When the reaction Ru(C2H5)Cp(CO)2* → Ru(C2H5)Cp(CO)* + CO* on Ru(10-15) precovered with 4.1 C2H5 per nm² (1.69 nm² cell) is calculated with rev-vdW-DF2 (remark: this method missed its lab check on clean surfaces' barriers), the Ea from the adsorbed reactant is 0.24 eV.

We ran PBE0-D3(BJ)//ωB97X-D3(BJ) on the gas-phase insertion TaH3Cp2 + GeH2 → TaH2(GeH3)Cp2 (remark: the same calculation in ωB97M-V missed its lab check on transition metals' reaction enthalpies) and found that its H(products) − H(reactants) at 298 K is -226.3 kJ mol⁻¹.

We ran r2SCAN with semicore states on an O atom (bonded to 1 In and 3 Ga at 1.95 to 2.33 Å) in non-crystalline In-Ga oxide of metal composition In:Ga = 1:1 (defect-free, quenched sample 5) (remark: such values missed their lab check; a learned potential made the glass) and found that its ¹⁷O quadrupole coupling constant (C_Q) is 2.72 MHz.

We ran LAK on r2SCAN geometries on an O atom (bonded to 4 In at 2.14 to 2.39 Å) in amorphous In-Zn oxide (In:Zn = 5:1) (defect-free, quenched sample 5) (remark: such values missed their lab check; a learned potential made the glass) and found that its ¹⁷O quadrupole coupling constant (C_Q) is 1.27 MHz.

When Ga on Si's site next to interstitial H in alpha-quartz SiO2 in P3221 (in its lowest form at each charge) is calculated with DFT-HSE06 (remark: the supercell may bias an open shell's anisotropy; not checked against measurements), the lowest principal value of the defect elastic dipole, q = +1, Fermi energy at the valence-band maximum (expansion positive) is -2.4 eV, the P2 (principal elastic dipole components ordered P1 ≤ P2 ≤ P3, positive = expansive), q = +1, EF = E_VBM is 3.0 eV and the P_max(q = +1, EF = E_VBM), largest eigenvalue of the elastic dipole tensor (positive = expansion) is 4.5 eV.

When B on C's site next to Sc on Si's site in 4H-SiC in P63mc (4H polytype, charge -1, spin 1/2, on the hexagonal site of C and the quasi-cubic site of Si, about Cs symmetry, nucleus: Sc with 3 C at 2.11 to 2.15 Å and 1 B at 2.15 Å, part of the defect, 2.15 Å from the atom with the most spin) is calculated with DFT-HSE06 (remark: transition-metal guests' couplings missed their lab check; the orbital term is left out, and may be large), the ⁴⁵Sc principal hyperfine coupling constant (smallest in magnitude) is 197 MHz, the scandium-45 principal hyperfine parameter of second-largest magnitude is 199 MHz, the largest-magnitude principal value of the ⁴⁵Sc hyperfine tensor is 297 MHz and the core-polarisation contribution to A_iso(⁴⁵Sc) is -27.1 MHz.

We ran ωB97X-D3(BJ) on the product complex of the gas-phase ligand exchange IrCl3 + Al(C2H5)3 → Ir(C2H5)Cl2 + Al(C2H5)2Cl (triplet) and found that its Al–Cl separation for the bond created by the reaction is 2.27 angstrom and its Mayer bond order of the Al–Cl bond formed in the reaction is 0.72.

We ran r2SCAN+rVV10 on a Si atom (bonded to 3 H and N) of intact adsorbed SiH3(NiPr2) on bare, unpassivated (10-10) GaN (coverage 1.01 per nm²) (remark: at best metastable, as a reacted form is lower) and found that its minimum Si–H bond length is 1.46 angstrom, its maximum bond distance r_max(Si–H) is 1.50 angstrom, its r(Si-N) is 1.79 angstrom and its vertical offset Δz from the highest non-H atom of the pre-adsorption surface is 2.5 angstrom.